Calculated properties

- trigonal Ga₃NPSb (space group P3m1), at 4 GPa: DFT-LDA electronic DOS in a window of about ±0.2 eV centered on the Fermi energy 0.186 states/eV per atom